DFT results

crystal; space group; case; functional; remark; result
Cs₂SnTe₃; P-1; (211) face; r2SCAN; -; surface energy 0.10 J/m²
HoGaO₃; Ia-3; -; r2SCAN; -; "shear modulus 79 GPa; Young's modulus 205 GPa"
Cd₇Zn₂S₈Cl₂; P-4m2; (001) face; band alignment in G0W0 (on r2SCAN's bands); -; "ionisation energy by G0W0 at the most stable face 8.11 eV; electron affinity by G0W0 5.35 eV"
BiThO; P4/nmm; -; r2SCAN+rVV10; -; "shear modulus 54 GPa; Young's modulus 137 GPa"
Ru₄Ir₆Sb₁₁Te₉; P1; -; r2SCAN; -; net moment 0.00 μB per atom
Hf₃Nb₂Sb₃; P4/nmm; -; r2SCAN; -; net moment 0.00 μB per atom
HfIn; Cmcm; (061) face; PBEsol; -; surface energy 1.35 J/m²
CsLa₂SbTe₂; P-3m1; (01-12) face; r2SCAN+rVV10; -; surface energy 0.45 J/m²
Ta₂Co₂GaAs; I-42d; (112) face, spin-unpolarized; r2SCAN; may be polar; surface energy 2.41 J/m²
Pb₃HfO₈; Cmmm; -; HSE06; -; calculated band gap 1.64 eV
KHf₂Zr₂N₅; R-3m; -; PBEsol; -; energy of formation -1.65 eV per atom
ordered Sn₀.₅Ge₀.₅Te₀.₅S₀.₅; R3m; -; HSE06; -; "calculated least direct gap 0.81 eV; calculated band gap with spin-orbit coupling 0.49 eV"
Mn₂In₂O₇; Fd-3m; (111) face; r2SCAN; may be polar; surface energy 1.52 J/m²
Ag₂MoO₄; Pnnm; -; r2SCAN+rVV10; -; net moment 0.00 μB per atom
Sc₃As; Cmcm; -; r2SCAN; the magnetic order is undecided; "largest atomic moment 0.23 μB; magnetisation 0.12 T; size of the spin polarisation at Fermi level 12 %; lead of parallel spins over the best other order 2 meV per magnetic atom"
Li₂GaRhTi₂O₈; P4₃2₁2; (100) face; r2SCAN; -; adsorption energy of NH3 on a metal or metalloid ion -1.66 eV